Q: What does hybrid DFT (HSE06) give for the point defect N_S in cubic zinc monosulfide (net spin 0 μB at charge +1 and 1 μB at charge 0) (remark: it has rearranged away from the named sites; one vibration describes it poorly; from an extrapolated curve; such values missed their lab check)?
A: The electron–phonon coupling strength (Huang–Rhys factor) in charge state +1, from the geometry of charge state 0 is 22.